α-cristobalite SiO2(101) with 4.9 single silanols per nm², reaction O-Hf(MeCp)2(OMe)* + H2O → O-Hf(MeCp)2(OH)* + MeOH (co-reactant's ligand exchange; following O-H* + Hf(MeCp)2Me(OMe) → O-Hf(MeCp)2(OMe)* + CH4; the grafted Hf is bonded to one O of the surface), 1.63 nm² cell by transition-state theory on r2SCAN+rVV10 (remark: this method missed its lab check on barriers; a higher saddle may lie on the way) → log10 of the reaction rate per free site in s⁻¹ from the gas at 1 Torr and 100 °C -6.6, log10 of the reaction rate per free site in s⁻¹ from the gas at 1 Torr and 200 °C -5.0, log10 of the reaction rate per free site in s⁻¹ from the gas at 1 Torr and 300 °C -3.9, log10 of the reaction rate per free site in s⁻¹ from the gas at 1 Torr and 400 °C -3.2, log10 of the rate constant in s⁻¹ from the adsorbed state at 100 °C -5.0, log10 of the rate constant in s⁻¹ from the adsorbed state at 200 °C -1.5